Computed values

compound; space group; theory; result
BaSi2P2ON6(100); Pmn21; r2SCAN; surface energy per unit area 1.5 J/m²
aluminum ejected from its lattice site in GaAs under an applied strain of +1%; -; PBEsol Born-Oppenheimer dynamics with relativistic knock-on kinematics; minimum electron energy for atomic displacement 84.7 keV
CrB-type RuTh(010); -; PBE; surface energy per unit area 0.9 J/m²
Y-Pd compound Y6Pd7; R-3; r2SCAN; magnetic moment 0.0 μB per atom
TlBiP2O8(010); Pm; band alignment in G0W0 (on r²SCAN's bands); "G0W0 ionization potential of the most stable surface 8.48 eV; electron affinity from one-shot GW 6.57 eV"
BaAgGe (barium silver germanide); Immm; PBE; enthalpy of formation -0.4 eV atom⁻¹
Ge:Ga ([Ga] = 10^20.25 cm⁻³) grown at 700 °C; -; VASP (PBEsol with hybrid band edges); "log10 p (cm^-3) 20.25; log₁₀ solid solubility (cm⁻³) 20.49; solute supersaturation Δμ -0.160 eV"
Gd-Pd compound Gd3Pd; Pnma; r2SCAN; magnetic moment 6.0 μB per atom